We ran r²SCAN+rVV10 on Ag₂BaSe₂ (space group I4/mmm, tetragonal) and found that its electron effective mass m* is 0.18 m0.

We ran DFT (r2SCAN) on GaSiO₃ (space group P-31m, trigonal) and found that its electron effective mass m* is 0.43 m0.

When K2Cu2NiF6 (space group C2/m) is calculated with r²SCAN+U, the electron effective mass m* is 0.74 m0.

We ran r²SCAN+rVV10 on RuCuTlCl₆ (space group P2₁, monoclinic) and found that its electron effective mass m* is 14.00 m0.

When GaTlSb₂O₈ (space group Cmmm, orthorhombic) is calculated with DFT (r2SCAN), the electron effective mass m* is 0.21 m0.

When Mn₂LiGeO₆ (space group P1, triclinic) is calculated with r²SCAN+U, the electron effective mass m* is 1.70 m0.

When B₄PoO₈ (space group C2/c, monoclinic) is calculated with DFT (r2SCAN), the electron effective mass m* is 2.90 m0.

When B-type Tb₂Si₂O₇ is calculated with DFT (r2SCAN), the electron effective mass m* is 0.59 m0.

When Ga5I4Br (space group I4) is calculated with r²SCAN+rVV10, the electron effective mass m* is 0.32 m0.

When C9H10 (space group P21/c) is calculated with r²SCAN+rVV10, the electron effective mass m* is 2.50 m0.

When LuGeO3Cl (space group C2/m) is calculated with DFT (r2SCAN), the electron effective mass m* is 0.51 m0.

We ran r²SCAN+rVV10 on In₂GeSe (space group I-42d, tetragonal) and found that its electron effective mass m* is 0.03 m0.

We ran r²SCAN+rVV10 on UNa₃Te₄ (space group P2/c, monoclinic) and found that its electron effective mass m* is 13.00 m0.

We ran r²SCAN+rVV10 on CsCrP2Se2S5 (space group C2) and found that its electron effective mass m* is 4.80 m0.

We ran r²SCAN+rVV10 on PaCaNaS₄ (space group Imma, orthorhombic) and found that its electron effective mass m* is 6.90 m0.

When K4AsBr (space group I41/amd) is calculated with r²SCAN+rVV10, the electron effective mass m* is 0.23 m0.

We ran r²SCAN+rVV10 on C₂H₄N₃O₄PZn (space group Pca2₁, orthorhombic) and found that its electron effective mass m* is 2.90 m0.

We ran r²SCAN+rVV10 on Li₃Fr₂Br₅ (space group C2/m, monoclinic) and found that its electron effective mass m* is 0.35 m0.

When CdHgGeSe₄ (space group I-4, tetragonal) is calculated with r²SCAN+rVV10, the electron effective mass m* is 0.13 m0.

When SnZnP₂O₇ (space group P-1, triclinic) is calculated with DFT (r2SCAN), the electron effective mass m* is 0.92 m0.

When RhCrLi₄O₆ (space group P1, triclinic) is calculated with r²SCAN+U, the electron effective mass m* is 9.50 m0.

We ran DFT (r2SCAN) on NaIn3S5 (space group Pbam) and found that its electron effective mass m* is 0.23 m0.

When Er₃Si₃O₁₀F (space group P2₁/c, monoclinic) is calculated with DFT (r2SCAN), the electron effective mass m* is 0.49 m0.

We ran r²SCAN+rVV10 on AgPSe2 (space group P212121) and found that its electron effective mass m* is 1.20 m0.